ordered Mg<sub>0.5</sub>Zn<sub>0.5</sub>O in Cm, +1% biaxial strain parallel to (100) / PBEsol / electron effective mass m*: 0.26 m_e
HfZrO4 in Pc, -3% biaxial strain in the (001) plane / BLYP (remark: doubtful) / electron effective mass m*: 1.18 m_e
VPO<sub>5</sub> in C2/c / WC / electron effective mass m*: 0.92 m_e
CaAl2HfO6 in I-42m / r2SCAN / electron effective mass m*: 1.03 m_e
bismuth telluride (Bi<sub>2</sub>Te<sub>3</sub>), 2D form / PBEsol+D3 / electron effective mass m*: 0.10 m_e
3C-SiC in F-43m, -1.5% biaxial strain in the (111) plane / PBE / electron effective mass m*: 0.29 m_e [expt.: unstrained SiC (zincblende, F-43m): electron mass 0.31 m_e]
Lu<sub>2</sub>Si<sub>2</sub>O<sub>7</sub> in Fd-3m / PBEsol / electron effective mass m*: 1.12 m_e
scandium indium aluminum nitride (Sc<sub>3</sub>In<sub>2</sub>AlN<sub>6</sub>) in C2/m / LDA / electron effective mass m*: 0.56 m_e
GeSc<sub>2</sub>Se<sub>2</sub>Te<sub>2</sub> in Imm2 / PBE (remark: doubtful: the gap is so narrow that the bands may be inverted) / electron effective mass m*: 0.38 m_e
P-AuBr, +1.2% biaxial strain parallel to (001) / r2SCAN+D3(BJ) / electron effective mass m*: 0.79 m_e
TiGeO<sub>4</sub> in F-43m / PBEsol+U (remark: doubtful) / electron effective mass m*: 1.97 m_e
Zn<sub>2</sub>SnGeO<sub>6</sub> in R3 / PBEsol / electron effective mass m*: 0.18 m_e
lead zirconium titanium oxide (Pb<sub>2</sub>ZrTiO<sub>6</sub>) in P4/mmm / PBEsol+U (remark: doubtful) / electron effective mass m*: 0.85 m_e
scandium niobium oxide (ScNbO<sub>4</sub>) in P-4m2 / GLLB-SC (remark: doubtful) / electron effective mass m*: 0.94 m_e
ordered Ba<sub>0.25</sub>Sr<sub>0.75</sub>F<sub>2</sub> in R-3m, -0.5% biaxial strain parallel to (0001) / WC / electron effective mass m*: 0.49 m_e
ordered Ga<sub>0.5</sub>Al<sub>0.5</sub>N in P3m1, under uniaxial strain of +2% in the [1-100] direction / PBEsol+D3 / electron effective mass m*: 0.23 m_e